* SiO2 on a Si(001) substrate, Si dangling bond (backed by three Si, a model of the Pb1 centre) near the interface, 0.6 Å into the Si from interface 2, total charge 0, reaction: Si-H + NH3 → Si-NH2 + H2: hybrid DFT (HSE06) (remark: one path at one site in one model; an end point may not be fully relaxed; not checked against measurements) product-state energy referenced to the isolated neutral passivated defect and gaseous NH3 0.44 eV
* a Si dangling bond (backed by two N and one O) near the interface of Si4O5N2 on Si(001), 1.9 Å into the amorphous Si4O5N2 from interface 1, total charge 0, reaction: Si-H + NH3 → Si-NH2 + H2: DFT (r2SCAN) (remark: one path at one site in one model; an end point may not be fully relaxed; not checked against measurements) product-state energy referenced to the isolated neutral passivated defect and gaseous NH3 -0.37 eV